According to PET-OMat-S (machine-learned potential), orthorhombic Pb<sub>2</sub>SeSnTe<sub>2</sub> (#44) has an enthalpy of formation of -0.42 eV/atom. According to optB86b-vdW, tetragonal ordered Ga<sub>0.2</sub>Al<sub>0.8</sub>Sb (#119) has an enthalpy of formation of -0.15 eV/atom. According to PET-OMat-S (machine-learned potential), Cs2LaBiTe4 (P2/m) has an enthalpy of formation of -1.06 eV/atom. According to r2SCAN, tetragonal AgPt<sub>2</sub>Y (#139) has an enthalpy of formation of -0.83 eV/atom. At the LDA level, monoclinic Bi<sub>2</sub>Ca<sub>2</sub>O<sub>7</sub> (#12) (remark: doubtful: it includes the strain energy of another functional's geometry) shows an enthalpy of formation of -1.88 eV/atom. According to SG4, Rb2Zn2H4ClF (I4/mmm) has an enthalpy of formation of -0.53 eV/atom. According to r2SCAN+rVV10, CuGaAl2 (Cmcm) has an enthalpy of formation of -0.02 eV/atom. At the r2SCAN level, trigonal Al<sub>4</sub>As<sub>6</sub>BIn (#156) shows an enthalpy of formation of -0.36 eV/atom.